Relaxed structures from a DFT study of these cases:
- C on O's site with added F near the interface of amorphous SiO2 on amorphous InGaZnO4
- C on O's site near the interface of amorphous SiO2 on amorphous InGaZnO4

They can include metastable forms and reference structures, such as a clean host or a free molecule. Learned potentials proposed many of the starting structures, and made any amorphous part.

A periodic cell (CGa20In20O149Si35Zn20, charge +2), relaxed in r2SCAN:
245
Lattice="11 0 0 0 11 0 0 0 26.3236" pbc="T T T"
Si 9.33 10.066 0.133
O 4.749 10.26 0.107
O 7.635 9.937 0.209
O 6.723 1.871 0.398
O 9.771 0.527 0.524
O 1.557 7.456 0.516
Zn 8.839 2.127 0.572
O 4.648 3.723 0.585
Zn 0.445 5.777 0.567
Ga 6.295 0.135 0.737
O 2.165 2.465 0.734
O 2.106 10.38 0.814
In 5.396 5.78 0.906
O 9.534 6.002 0.993
O 6.583 7.486 1.181
O 10.016 9.005 1.191
In 8.589 7.566 1.84
Zn 3.036 3.834 1.948
Ga 0.951 8.703 1.881
In 1.937 0.963 2.192
O 9.093 3.18 2.181
O 1.104 4.696 2.167
O 6.086 10.773 2.514
O 4.318 5.383 2.688
Zn 4.641 9.344 2.653
Ga 10.743 3.564 2.827
O 2.754 8.424 2.841
O 0.057 7.435 3.087
O 0.787 10.232 3.128
O 6.059 2.805 3.184
O 3.543 10.902 3.346
O 0.534 2.004 3.383
Zn 7.905 2.399 3.435
O 3.213 2.524 3.468
O 8.198 8.49 3.672
Ga 5.568 4.471 3.764
Zn 0.895 5.853 3.834
Zn 3.708 6.97 3.755
Zn 7.443 10.234 3.847
O 7.031 5.592 3.893
In 5.074 1.175 4.009
O 8.593 0.768 4.237
O 5.18 8.211 4.242
Ga 2.283 9.794 4.159
O 10.427 4.473 4.476
In 10.677 0.54 4.605
Zn 6.871 7.371 4.834
In 10 8.056 4.761
O 2.443 6.115 4.99
Ga 2.61 2.148 5.173
In 8.442 4.876 5.274
O 6.234 10.883 5.314
O 1.795 0.515 5.441
O 4.803 4.54 5.448
O 7.325 3.088 5.627
O 2.752 8.97 5.718
O 10.7 9.733 5.652
O 8.643 6.887 5.865
Zn 5.08 9.314 5.942
O 4.311 1.836 5.968
Zn 10.868 3.479 6.223
O 0.239 6.995 6.188
O 1.888 3.484 6.316
Ga 3.191 4.92 6.278
In 7.891 1.125 6.37
O 10.092 1.681 6.364
Ga 1.976 7.483 6.525
Ga 5.69 3.446 6.713
O 6.213 7.907 6.879
O 9.467 4.593 7.151
In 2.159 10.422 7.27
O 3.278 6.404 7.434
Zn 10.126 10.018 7.421
O 8.268 10.229 7.358
Ga 10.067 6.385 7.49
O 4.359 10.099 7.643
Ga 4.614 0.925 7.736
O 6.204 1.825 7.706
O 6.565 4.884 7.693
O 4.002 3.874 7.88
Zn 5.296 6.54 7.944
Ga 7.53 8.641 7.924
O 1.711 8.531 8.191
O 2.851 1.209 8.323
Zn 10.382 1.582 8.396
Ga 2.395 2.989 8.38
O 0.442 10.919 8.393
Ga 8.032 3.987 8.514
O 8.505 2.14 8.577
O 8.892 7.466 8.552
O 0.538 5.952 8.7
O 0.592 3.083 8.81
In 2.338 6.916 9.431
Ga 6.867 1.572 9.63
O 4.617 7.503 9.615
O 6.961 9.128 9.638
Ga 10.921 4.525 9.742
O 9.136 4.932 9.687
O 5.148 0.692 9.792
Zn 4.778 4.059 9.775
In 4.85 9.567 9.833
O 6.607 3.427 9.975
Zn 0.94 9.688 9.988
O 3.091 3.1 10.234
Ga 8.434 6.605 10.215
O 3.549 5.547 10.639
O 2.85 10.128 10.689
O 10.331 10.632 10.672
In 3.055 1.146 10.807
In 8.453 9.826 10.92
O 7.75 0.944 11.15
O 1.455 8.051 11.086
O 0.628 5.108 11.341
O 9.796 2.876 11.427
O 9.238 7.711 11.439
C 7.279 5.486 11.469
Ga 4.614 6.812 11.527
Zn 2.426 4.27 11.638
Ga 10.467 1.176 11.719
O 1.234 1.698 11.903
O 6.158 5.755 11.897
In 7.769 3.278 11.965
O 4.704 8.618 12.068
In 0.112 7.046 12.344
O 5.693 2.863 12.65
O 7.488 9.563 12.739
O 3.589 1.117 12.846
Zn 10.85 3.978 12.764
In 2.646 9.12 12.755
O 9.828 0.198 13.24
Zn 7.814 0.523 13.262
O 4.19 5.979 13.277
Si 4.997 1.617 13.507
O 2.161 4.409 13.548
O 5.908 0.284 13.63
O 10.101 5.649 13.601
O 1.896 7.176 13.632
Zn 8.484 8.112 13.563
Ga 5.732 9.353 13.552
O 10.361 8.579 13.655
O 1.281 10.423 13.751
O 8.193 2.346 13.917
In 1.777 1.661 13.979
Si 2.746 5.864 14.048
Si 10.713 10.093 14.08
O 10.837 2.677 14.158
In 5.107 4.261 14.336
O 6.633 7.943 14.448
O 4.013 9.395 14.481
O 4.573 2.376 14.862
Si 9.418 2.672 14.961
O 6.617 5.309 14.999
Si 9.733 5.596 15.19
O 8.648 6.803 15.449
O 9.12 4.156 15.54
Si 6.983 6.759 15.517
O 3.273 5.717 15.594
O 10.27 10.232 15.626
O 1.924 2.003 15.931
O 0.044 5.79 16.108
Si 4.001 9.77 16.089
O 9.528 1.674 16.215
O 5.331 10.646 16.303
O 2.694 10.577 16.555
O 7.825 10.785 16.571
Si 9.403 0.127 16.657
O 4.451 3.922 16.989
O 6.451 7.103 16.989
O 4.173 8.451 16.983
Si 2.388 1.081 17.145
Si 3.434 5.177 17.135
Si 6.447 0.271 17.274
O 6.258 1.886 17.314
Si 0.48 5.534 17.646
O 1.958 4.845 17.687
O 3.718 1.595 17.931
Si 4.935 2.643 17.888
Si 5.143 7.504 17.86
O 4.207 6.205 18.107
O 9.931 10.834 18.142
O 1.249 1.038 18.281
O 0.563 7.011 18.297
O 10.435 4.609 18.463
O 6.349 10.707 18.787
Si 10.879 0.773 19.066
O 5.716 8.182 19.215
O 9.999 2.116 19.295
O 5.322 3.196 19.358
O 2.569 8.154 19.62
Si 1.13 7.417 19.744
Si 10.262 3.632 19.751
Si 5.811 9.671 19.899
O 3.099 4.043 20.425
O 4.291 9.998 20.357
O 0.221 0.071 20.469
O 0.123 8.434 20.493
O 0.615 3.578 20.618
O 1.334 6.078 20.616
Si 4.684 3.899 20.654
O 9.066 4.17 20.725
O 5.242 5.409 20.86
Si 3.288 8.86 20.898
Si 1.746 4.598 21.087
Si 0.559 9.76 21.335
O 6.685 9.756 21.25
O 2.128 9.609 21.735
O 4.035 7.694 21.762
O 4.968 3.029 21.985
Si 4.986 6.427 22.09
Si 8.804 3.967 22.308
O 6.455 6.954 22.474
O 7.533 3.018 22.556
O 1.89 4.663 22.691
O 10.775 9.847 22.721
O 6.029 0.828 22.841
Si 6.702 10.356 22.778
O 8.88 8.03 22.887
Si 6.085 2.424 22.978
O 10.157 3.416 23
O 8.515 5.393 23.104
O 8.276 10.59 23.131
O 4.336 5.553 23.323
Si 7.83 6.88 23.269
Si 9.401 9.481 23.432
O 6.019 9.378 23.85
Si 2.894 5.028 23.888
O 5.743 2.867 24.51
Si 10.572 3.403 24.571
O 2.327 6.314 24.716
O 0.735 2.311 24.827
O 2.959 3.672 24.799
O 7.56 6.931 24.882
O 9.704 9.441 25.013
O 3 0.888 25.14
O 2.843 9.054 25.068
O 10.903 4.889 25.184
O 9.13 3.131 25.312
Si 2.246 2.334 25.43
In 8.705 5.235 25.612
In 6.151 8.446 25.634
Si 2.744 7.539 25.689
Si 3.156 10.435 25.896
Si 5.942 3.186 26.079
O 4.297 7.238 26.164
O 6.874 4.526 26.309

A periodic cell (CGa20In20O149Si35Zn20, charge +2), relaxed in r2SCAN:
245
Lattice="11 0 0 0 11 0 0 0 26.3236" pbc="T T T"
O 6.895 4.547 0.005
Si 9.329 10.099 0.123
O 4.725 10.273 0.12
O 7.636 9.994 0.208
O 6.734 1.9 0.428
O 9.806 0.557 0.488
O 1.568 7.468 0.511
Zn 8.849 2.142 0.566
O 4.656 3.761 0.589
Zn 0.473 5.786 0.556
Ga 6.269 0.165 0.721
O 2.143 2.502 0.721
O 2.054 10.403 0.797
In 5.428 5.812 0.926
O 9.572 6.005 1.006
O 6.68 7.471 1.149
O 10.019 9.04 1.171
Zn 3 3.896 1.928
In 8.666 7.57 1.893
Ga 0.906 8.75 1.858
In 1.824 1.006 2.155
O 9.078 3.22 2.155
O 1.073 4.748 2.191
O 6.007 10.845 2.492
Zn 4.543 9.439 2.611
O 4.273 5.452 2.658
Ga 10.701 3.632 2.849
O 2.657 8.495 2.826
O 10.935 7.505 3.075
O 0.675 10.286 3.132
O 6.003 2.897 3.169
O 3.445 10.976 3.305
O 0.502 2.076 3.418
Zn 7.842 2.482 3.381
O 3.159 2.59 3.412
O 8.158 8.607 3.643
Zn 3.638 7.035 3.699
Ga 5.516 4.558 3.758
Zn 7.362 10.332 3.824
O 6.976 5.683 3.852
Zn 0.776 5.937 3.86
In 4.973 1.269 3.953
Ga 2.193 9.88 4.136
O 8.52 0.864 4.213
O 5.097 8.294 4.186
O 10.342 4.545 4.483
In 10.587 0.635 4.66
Zn 6.816 7.481 4.765
In 9.949 8.224 4.77
O 2.381 6.189 4.93
Ga 2.456 2.237 5.08
In 8.382 4.978 5.262
O 6.132 10.987 5.26
O 1.694 0.585 5.399
O 4.729 4.661 5.431
O 7.235 3.221 5.621
O 2.619 9.061 5.697
O 8.57 6.988 5.8
O 10.562 9.87 5.787
O 4.17 1.94 5.878
Zn 4.992 9.416 5.873
O 0.18 7.043 6.098
O 1.769 3.574 6.227
Ga 3.077 4.971 6.223
In 7.816 1.253 6.33
Zn 10.757 3.632 6.324
O 9.995 1.838 6.352
Ga 1.899 7.547 6.457
Ga 5.587 3.538 6.673
O 6.171 8.033 6.805
O 9.341 4.809 7.218
In 1.882 10.502 7.235
O 3.169 6.465 7.375
Ga 9.943 6.638 7.447
O 4.216 10.174 7.541
O 8.074 10.531 7.503
Ga 4.414 1.007 7.577
O 6.029 1.9 7.606
Zn 9.935 9.853 7.622
O 6.39 4.972 7.715
O 3.842 3.92 7.829
Zn 5.22 6.623 7.762
Ga 7.452 8.813 7.875
O 2.66 1.254 8.202
O 9.159 8.124 8.247
O 1.6 8.605 8.178
Ga 2.242 3.026 8.344
Zn 10.202 1.643 8.387
O 8.351 2.329 8.516
Ga 7.887 4.163 8.535
O 0.222 10.978 8.505
O 0.422 3.232 8.665
O 0.396 6.113 8.667
Ga 6.681 1.637 9.409
In 2.228 6.949 9.358
O 4.508 7.579 9.412
Ga 10.742 4.688 9.596
O 6.783 9.098 9.598
In 4.713 9.667 9.643
O 4.944 0.78 9.665
Zn 4.637 4.093 9.684
O 8.925 5.051 9.781
O 6.433 3.456 9.999
Zn 0.854 9.591 9.963
O 2.964 3.072 10.175
O 3.42 5.601 10.564
O 2.783 10.093 10.639
In 3.045 1.12 10.812
In 8.217 9.88 10.84
O 7.475 0.85 10.885
O 10.248 10.224 10.912
Ga 4.687 6.91 11.124
O 1.417 7.962 11.12
O 0.479 4.892 11.294
O 9.778 2.311 11.44
Zn 2.315 4.26 11.541
Ga 8.482 5.277 11.658
In 7.746 2.799 11.803
Ga 10.605 0.757 11.892
O 9.146 6.942 11.862
O 1.284 1.497 12.002
O 4.71 8.614 11.974
In 0.234 6.816 12.428
C 5.514 5.818 12.538
Zn 10.582 3.666 12.608
O 6.717 5.582 12.674
In 2.695 8.982 12.703
O 3.701 1.131 12.842
O 7.618 9.372 12.769
O 6.001 2.637 12.931
O 4.69 5.364 13.434
O 2.35 6.764 13.353
O 2.445 4.072 13.475
Zn 8.568 7.83 13.505
Ga 5.801 9.123 13.491
O 9.897 10.983 13.502
O 6.007 0.039 13.571
Si 5.121 1.407 13.564
O 10.418 5.331 13.745
Zn 7.944 0.142 13.806
O 10.492 8.33 13.762
O 1.378 10.194 13.787
In 1.965 1.855 13.992
Si 3.083 5.476 14.013
O 10.872 2.542 14.173
Si 10.857 9.831 14.224
O 6.671 7.702 14.445
O 8.18 2.034 14.479
O 4.128 9.214 14.477
O 4.843 1.979 15.039
In 6.443 3.248 15.117
Si 9.621 2.469 15.185
Si 9.888 5.396 15.266
O 8.721 6.549 15.37
O 6.468 5.163 15.556
O 3.353 5.586 15.587
Si 7.075 6.628 15.615
O 9.22 3.971 15.694
O 10.434 9.963 15.794
O 2.077 1.946 15.978
Si 4.147 9.642 16.064
O 0.148 5.684 16.206
O 5.512 10.491 16.292
O 9.943 1.486 16.411
O 2.846 10.479 16.495
O 7.999 10.792 16.552
Si 9.615 10.941 16.784
O 4.293 8.365 17.026
Si 2.505 0.942 17.142
O 4.501 3.725 17.06
Si 3.615 5.085 17.112
O 6.72 7.27 17.05
Si 6.579 0.173 17.268
O 6.35 1.821 17.311
Si 0.636 5.481 17.726
O 2.145 4.876 17.76
Si 5.332 7.461 17.872
O 3.824 1.385 18.011
Si 4.977 2.491 17.99
O 4.507 6.079 18.024
O 1.333 0.835 18.242
O 0.611 6.974 18.345
O 10.006 10.654 18.309
O 10.615 4.506 18.515
O 6.472 10.645 18.785
Si 0.006 0.655 19.126
O 10.15 2.017 19.314
O 5.816 8.125 19.272
O 5.397 3.041 19.445
O 2.642 8.099 19.633
Si 10.385 3.533 19.791
Si 1.196 7.38 19.783
Si 5.902 9.627 19.916
O 4.372 9.951 20.343
O 3.175 4.012 20.423
O 0.396 0.041 20.552
O 1.385 6.021 20.624
O 0.217 8.404 20.556
O 0.71 3.496 20.7
Si 4.745 3.824 20.7
O 9.138 4.067 20.697
O 5.345 5.318 20.891
Si 3.384 8.802 20.899
Si 1.827 4.556 21.112
O 6.761 9.763 21.264
Si 0.685 9.712 21.409
O 4.122 7.624 21.742
O 2.252 9.534 21.787
O 4.966 2.971 22.047
Si 5.081 6.373 22.093
Si 8.845 3.948 22.284
O 6.536 6.953 22.437
O 7.546 3.039 22.548
O 1.988 4.663 22.706
O 10.892 9.812 22.789
Si 6.796 10.357 22.792
O 6.107 0.817 22.891
O 8.952 8.036 22.861
Si 6.128 2.413 23.019
O 10.184 3.394 22.996
O 8.592 5.399 23.024
O 8.378 10.604 23.088
Si 7.912 6.873 23.234
O 4.433 5.536 23.352
Si 9.473 9.475 23.43
Si 2.979 5.027 23.91
O 6.13 9.365 23.86
O 5.785 2.872 24.539
Si 10.591 3.417 24.566
O 2.405 6.311 24.733
O 0.757 2.326 24.806
O 3.01 3.666 24.808
O 7.627 6.912 24.843
O 9.693 9.434 25.02
O 3.003 0.898 25.145
O 2.843 9.063 25.07
O 10.925 4.904 25.169
O 9.147 3.152 25.307
Si 2.259 2.348 25.423
In 8.73 5.246 25.639
In 6.231 8.438 25.642
Si 2.775 7.553 25.706
Si 3.137 10.446 25.901
Si 5.957 3.216 26.106
O 4.331 7.286 26.197

A periodic cell (CGa20In20O149Si35Zn20, charge +3, net moment 1 μB), relaxed in r2SCAN:
245
Lattice="11 0 0 0 11 0 0 0 26.3236" pbc="T T T"
Si 9.334 10.08 0.11
O 4.755 10.288 0.111
O 7.643 9.973 0.237
O 6.762 1.905 0.406
O 9.814 0.541 0.461
Zn 8.906 2.147 0.51
O 4.673 3.74 0.548
O 1.595 7.485 0.515
Zn 0.477 5.815 0.558
Ga 6.297 0.174 0.726
O 2.166 2.529 0.724
O 2.092 10.415 0.812
In 5.44 5.795 0.883
O 9.573 6.041 0.994
O 6.657 7.478 1.159
O 10.044 9.036 1.165
Zn 3.068 3.897 1.937
In 8.642 7.593 1.882
Ga 0.953 8.773 1.855
O 9.183 3.249 2.097
In 1.886 1.024 2.167
O 1.133 4.78 2.198
O 6.06 10.875 2.511
O 4.379 5.447 2.688
Zn 4.613 9.462 2.65
O 2.745 8.509 2.835
Ga 10.775 3.658 2.862
O 0.036 7.522 3.098
O 0.74 10.303 3.143
O 3.499 0.006 3.336
Zn 7.934 2.485 3.267
O 6.107 2.926 3.255
O 0.569 2.101 3.429
O 3.228 2.628 3.452
Zn 3.736 7.052 3.703
O 8.214 8.617 3.664
Ga 5.641 4.605 3.811
Zn 0.899 5.959 3.849
Zn 7.442 10.36 3.827
O 7.107 5.719 3.898
In 5.036 1.298 3.989
Ga 2.256 9.881 4.14
O 8.581 0.925 4.208
O 5.173 8.325 4.244
O 10.434 4.569 4.528
In 10.651 0.669 4.67
Zn 6.889 7.502 4.811
In 10.02 8.21 4.774
O 2.482 6.213 4.959
Ga 2.53 2.253 5.122
O 6.23 0.024 5.283
In 8.502 5.026 5.338
O 1.727 0.622 5.448
O 4.897 4.737 5.514
O 2.659 9.09 5.72
O 7.342 3.346 5.777
O 10.538 9.897 5.759
O 4.226 1.929 5.907
O 8.651 7.025 5.879
Zn 5.094 9.447 5.915
Ga 3.219 5.023 6.25
O 0.258 7.039 6.156
In 7.869 1.308 6.309
O 1.882 3.623 6.297
O 10.049 1.92 6.351
Zn 10.851 3.696 6.36
Ga 1.974 7.568 6.479
Ga 5.751 3.674 6.819
O 6.251 8.053 6.886
In 2.022 10.538 7.27
O 9.425 4.888 7.424
O 3.25 6.509 7.421
Ga 10.054 6.711 7.541
Ga 4.538 1.056 7.601
Zn 9.993 9.941 7.597
O 4.3 10.222 7.554
O 8.118 10.613 7.552
O 6.147 1.975 7.654
O 3.993 3.969 7.856
Ga 7.553 8.865 7.911
Zn 5.287 6.744 7.967
O 6.453 5.002 8.082
O 1.615 8.643 8.196
O 2.768 1.321 8.254
Ga 2.375 3.11 8.323
O 9.273 8.208 8.312
Zn 10.303 1.701 8.351
O 0.303 0.05 8.464
O 8.484 2.364 8.618
O 0.558 3.27 8.732
Ga 8.048 4.184 8.761
O 0.478 6.214 8.844
Ga 6.86 1.586 9.431
In 2.365 7.045 9.398
O 4.464 7.7 9.545
O 5.063 0.822 9.647
O 6.905 9.056 9.639
Zn 4.863 4.155 9.709
Ga 10.96 4.707 9.711
In 4.867 9.734 9.71
Zn 0.872 9.668 9.896
O 9.149 4.89 10.145
O 3.081 3.157 10.188
O 6.624 3.364 10.234
O 2.724 10.197 10.443
In 3.023 1.198 10.641
O 3.657 5.606 10.551
O 7.559 0.691 10.913
O 10.344 10.311 10.943
In 8.354 9.688 10.953
O 1.713 8.012 11.3
O 0.702 4.941 11.424
Ga 4.508 7.056 11.402
O 9.649 2.473 11.615
Zn 2.597 4.355 11.614
O 6.304 6.242 11.564
Ga 8.82 5.627 11.809
O 9.283 7.374 11.793
Ga 10.536 0.87 11.924
O 4.859 8.892 11.877
O 1.261 1.642 12.121
In 7.578 2.465 12.061
C 6.842 5.277 12.055
O 3.781 0.51 12.496
In 0.325 7.018 12.484
Zn 10.949 3.572 12.593
In 2.843 9.472 12.559
O 5.641 2.521 12.931
O 7.649 9.479 12.911
O 3.991 6.759 13.14
O 9.878 5.271 13.428
O 9.95 0.051 13.541
Si 4.882 1.167 13.474
O 3.09 4.302 13.484
Ga 5.748 9.197 13.519
Zn 8.608 8 13.676
O 5.982 0.064 13.858
O 10.516 8.429 13.882
O 1.405 10.344 13.899
Si 2.98 5.886 14.025
O 1.514 6.443 14.018
Zn 7.949 0.089 14.066
O 8.23 2.018 14.084
In 1.803 1.527 14.227
O 10.909 2.699 14.292
Si 10.878 9.929 14.306
O 6.508 7.776 14.394
O 4.002 9.314 14.456
In 4.865 3.741 14.618
O 6.35 5.094 14.649
O 3.981 1.811 14.681
Si 9.468 2.515 15.043
Si 9.587 5.344 15.078
O 8.471 6.541 15.188
Si 6.789 6.486 15.313
O 3.619 5.664 15.539
O 8.948 3.961 15.56
O 10.438 10.076 15.861
O 10.836 5.654 16.025
Si 4.012 9.562 16.078
O 1.679 1.75 16.21
O 9.675 1.559 16.318
O 5.378 10.371 16.368
O 7.888 10.759 16.383
O 2.745 10.376 16.636
Si 9.486 0.023 16.759
O 4.387 3.692 16.866
O 6.397 6.717 16.852
O 4.19 8.185 16.89
Si 3.476 5.085 17.065
Si 6.492 0.118 17.218
O 6.165 1.722 17.209
Si 2.325 0.807 17.32
O 1.942 4.813 17.425
Si 0.434 5.456 17.518
Si 5.191 7.287 17.788
Si 4.879 2.462 17.899
O 3.663 1.435 18.025
O 4.257 5.99 18.14
O 0.547 6.931 18.169
O 9.777 10.738 18.297
O 10.495 4.5 18.415
O 1.26 0.591 18.507
O 6.562 10.585 18.733
O 5.855 8.057 19.05
Si 10.813 0.614 19.215
O 10.07 2.042 19.29
O 5.317 3.132 19.287
O 2.584 8.07 19.457
Si 1.142 7.342 19.613
Si 10.321 3.565 19.734
Si 5.915 9.534 19.794
O 4.363 9.872 20.116
O 3.143 3.99 20.417
O 0.167 8.363 20.399
O 1.364 6.001 20.471
O 0.672 3.51 20.602
Si 4.728 3.833 20.628
O 9.118 4.119 20.684
Si 3.326 8.789 20.715
O 0.012 10.974 20.667
O 5.316 5.331 20.813
Si 1.781 4.564 21.052
O 6.693 9.645 21.194
Si 0.587 9.627 21.345
O 4.07 7.63 21.592
O 2.197 9.58 21.554
O 5.038 2.947 21.935
Si 5.016 6.383 22.011
Si 8.844 3.939 22.273
O 6.462 6.938 22.418
O 7.598 2.956 22.516
O 1.896 4.716 22.651
Si 6.815 10.297 22.703
O 6.136 0.767 22.788
O 10.937 9.554 22.803
Si 6.157 2.363 22.948
O 8.903 7.951 22.853
O 8.417 10.52 22.935
O 10.214 3.439 22.969
O 8.499 5.35 23.049
O 4.346 5.543 23.25
Si 7.826 6.831 23.232
Si 9.463 9.381 23.396
O 6.179 9.353 23.832
Si 2.908 5.055 23.854
O 5.794 2.818 24.477
Si 10.603 3.44 24.545
O 2.376 6.344 24.698
O 0.754 2.339 24.815
O 2.976 3.696 24.759
O 7.556 6.891 24.843
O 9.632 9.415 24.994
O 2.864 9.084 25.069
O 3.013 0.921 25.154
O 10.932 4.921 25.173
O 9.15 3.168 25.263
Si 2.262 2.372 25.42
In 8.737 5.262 25.624
In 6.219 8.452 25.633
Si 2.782 7.565 25.685
Si 3.162 10.465 25.902
Si 5.97 3.196 26.044
O 4.338 7.268 26.157
O 6.898 4.534 26.272

A periodic cell (CGa20In20O149Si35Zn20, charge +3, net moment 1 μB), relaxed in r2SCAN:
245
Lattice="11 0 0 0 11 0 0 0 26.3236" pbc="T T T"
Si 9.356 10.031 0.079
O 4.756 10.248 0.138
O 7.666 9.945 0.24
O 9.886 0.485 0.371
Zn 8.956 2.06 0.365
O 6.799 1.87 0.476
Zn 0.503 5.785 0.487
O 1.603 7.452 0.49
O 4.717 3.664 0.632
Ga 6.305 0.121 0.74
O 2.173 2.464 0.735
O 2.088 10.354 0.822
In 5.442 5.75 0.92
O 9.598 6.009 0.938
O 6.638 7.45 1.145
O 10.067 9.017 1.154
In 8.648 7.562 1.782
Ga 0.952 8.727 1.817
O 9.202 3.256 1.888
Zn 3.045 3.843 1.946
O 1.161 4.745 2.118
In 1.898 0.962 2.178
O 6.052 10.837 2.531
Ga 10.79 3.605 2.699
O 4.313 5.397 2.694
Zn 4.638 9.396 2.656
O 2.778 8.448 2.803
Zn 7.904 2.487 2.966
O 0.035 7.49 3.044
O 0.718 10.22 3.185
O 0.505 2.031 3.317
O 3.495 10.947 3.359
O 3.229 2.567 3.493
O 6.154 2.868 3.502
O 8.173 8.602 3.524
Zn 3.708 7 3.74
Ga 5.526 4.549 3.844
O 7.012 5.638 3.766
Zn 0.88 5.923 3.785
Zn 7.523 10.373 3.783
In 5.034 1.207 4.04
O 8.533 1.041 4.088
Ga 2.264 9.78 4.099
O 10.43 4.496 4.348
O 5.166 8.264 4.295
In 10.602 0.673 4.633
Zn 6.907 7.465 4.671
In 9.968 8.253 4.662
O 2.424 6.16 4.958
In 8.503 4.981 5.079
Ga 2.549 2.19 5.175
O 6.314 10.953 5.313
O 1.626 0.617 5.484
O 4.818 4.655 5.556
O 8.59 6.968 5.694
O 2.618 9.08 5.706
O 9.866 10.025 5.662
O 4.232 1.84 5.985
O 0.226 7.195 6.023
Zn 5.158 9.37 5.973
In 7.827 1.287 6.196
O 7.41 3.509 6.207
Zn 10.847 3.589 6.165
O 1.814 3.547 6.274
Ga 3.116 4.991 6.279
O 9.929 1.864 6.388
Ga 1.956 7.563 6.488
Ga 5.576 3.567 6.899
O 9.557 4.834 7.048
O 6.283 8.068 7.047
In 2.052 10.533 7.291
O 3.243 6.513 7.41
Ga 10.07 6.661 7.372
Zn 10 9.93 7.56
O 4.259 10.116 7.56
Ga 4.574 0.929 7.724
O 6.148 1.898 7.695
O 3.809 3.943 7.86
Zn 5.25 6.697 7.941
O 7.91 10.71 7.983
Ga 8.08 4.175 8.139
O 9.321 8.185 8.142
Ga 7.573 8.82 8.095
O 1.603 8.641 8.155
O 6.235 4.84 8.268
O 0.271 0.043 8.396
O 2.808 1.262 8.37
Zn 10.254 1.717 8.43
Ga 2.267 3.024 8.429
O 0.509 6.136 8.584
O 0.475 3.251 8.847
O 8.435 2.473 8.858
Ga 7.142 1.031 9.196
O 8.942 5.403 9.426
In 2.245 7.066 9.42
O 5.257 0.534 9.628
Ga 10.745 4.814 9.587
O 4.536 7.492 9.63
Zn 4.541 4.434 9.651
In 4.736 9.523 9.804
O 7.3 8.468 9.937
Zn 0.883 9.693 9.943
O 3.12 3.115 10.255
Ga 8.139 6.791 10.465
O 2.784 10.118 10.486
O 3.197 5.652 10.674
In 3.101 1.129 10.762
O 7.642 0.572 10.922
O 10.485 10.544 10.956
O 1.411 8.089 11.137
O 5.776 5.207 11.169
O 0.373 5.046 11.309
In 8.609 9.718 11.264
C 7.054 5.365 11.354
Ga 4.52 6.69 11.517
O 9.771 2.475 11.592
Zn 2.153 4.19 11.568
O 9.256 7.612 11.65
O 7.724 4.478 11.919
Ga 10.764 0.986 12.088
In 7.794 2.283 12.111
O 4.738 8.488 12.067
O 1.476 1.736 12.157
In 0.206 6.988 12.448
O 3.937 0.337 12.492
O 5.767 2.441 12.644
Zn 10.44 3.938 12.662
In 2.734 9.226 12.691
O 7.599 9.467 13.095
O 4.32 5.722 13.217
Si 4.953 1.185 13.395
O 9.877 0.025 13.506
O 2.187 4.305 13.542
O 2.065 7.043 13.56
Ga 5.757 9.109 13.614
O 10.092 5.571 13.668
Zn 8.553 7.836 13.682
O 1.343 10.286 13.792
O 10.428 8.402 13.867
O 5.961 0.095 13.998
Si 2.868 5.736 14.021
In 5.184 3.957 14.138
O 8.189 2.053 14.21
In 1.887 2.183 14.219
O 10.8 2.684 14.168
O 6.545 7.486 14.235
Zn 7.912 0.082 14.278
Si 10.848 9.91 14.262
O 4.085 2.172 14.401
O 4.072 9.179 14.54
Si 9.475 2.555 15.108
O 6.519 4.954 15.173
Si 9.73 5.473 15.251
Si 6.885 6.474 15.469
O 8.554 6.602 15.467
O 9.13 4.035 15.647
O 3.36 5.569 15.562
O 10.443 10.074 15.834
O 0.042 5.742 16.135
Si 4.005 9.569 16.135
O 1.813 1.956 16.191
O 9.734 1.562 16.348
O 7.918 10.764 16.428
O 5.419 10.288 16.454
O 2.762 10.507 16.507
Si 9.534 0.016 16.77
O 4.39 3.657 16.921
O 6.374 7.053 16.868
Si 3.486 5.001 17.094
O 4.019 8.251 17.054
Si 6.513 0.095 17.282
Si 2.373 0.912 17.257
O 6.197 1.688 17.26
O 1.992 4.762 17.646
Si 0.527 5.472 17.656
Si 5.115 7.357 17.843
Si 4.913 2.467 17.918
O 3.711 1.409 18.051
O 4.311 5.97 18.089
O 0.625 6.941 18.316
O 9.824 10.723 18.309
O 1.257 0.668 18.392
O 10.479 4.539 18.454
O 6.601 10.556 18.795
Si 10.863 0.634 19.187
O 5.764 8.062 19.157
O 10.082 2.043 19.294
O 5.361 3.098 19.335
O 2.65 8.094 19.593
Si 10.313 3.566 19.742
Si 1.219 7.351 19.75
Si 5.924 9.538 19.866
O 4.402 9.932 20.266
O 3.15 3.922 20.435
O 0.226 8.369 20.515
O 0.138 0.004 20.633
O 0.665 3.531 20.605
Si 4.739 3.813 20.646
O 1.452 6.014 20.615
O 9.091 4.094 20.683
O 5.269 5.336 20.831
Si 3.377 8.828 20.848
Si 1.812 4.523 21.089
O 6.75 9.614 21.242
Si 0.64 9.676 21.395
O 4.105 7.659 21.727
O 2.237 9.614 21.68
O 5.052 2.965 21.985
Si 5.029 6.371 22.053
Si 8.855 3.91 22.271
O 6.497 6.892 22.429
O 7.609 2.94 22.558
O 1.943 4.59 22.697
Si 6.808 10.282 22.739
O 6.127 0.751 22.792
O 8.928 7.944 22.814
O 10.924 9.655 22.825
O 10.249 3.402 22.916
Si 6.165 2.343 22.974
O 8.398 10.517 23.027
O 8.549 5.328 23.061
Si 7.871 6.812 23.223
O 4.38 5.514 23.297
Si 9.465 9.367 23.398
Si 2.944 4.999 23.881
O 6.138 9.343 23.854
O 5.815 2.745 24.527
Si 10.637 3.41 24.488
O 2.375 6.298 24.691
O 0.786 2.314 24.794
O 3.025 3.663 24.825
O 7.604 6.88 24.836
O 9.633 9.3 24.996
O 10.947 4.883 25.131
O 2.886 9.042 25.069
O 3.02 0.871 25.167
O 9.162 3.133 25.169
Si 2.281 2.329 25.431
In 8.747 5.205 25.588
In 6.211 8.395 25.617
Si 2.796 7.519 25.671
Si 3.169 10.417 25.913
Si 5.994 3.151 26.081
O 4.344 7.203 26.148
O 6.904 4.505 26.273
